Computed values

LDA predicts that the (010) facet of HfO2 (hafnium dioxide) in Pbcn (11.4 Å film) has an ionization potential (IP) of 7.10 eV. GGA-PBEsol gives ScGeNbO6 in P4_2nm a shear modulus (VRH average) of 100.9 GPa, a Young's modulus E in the Hill approximation of 260.6 GPa, a C11 of 267.4 GPa and a C12 of 172.3 GPa.